With DFT-PBE, we obtain for LuCoGa5 [P4/mmm] an enthalpy of formation of -0.43 eV atom⁻¹.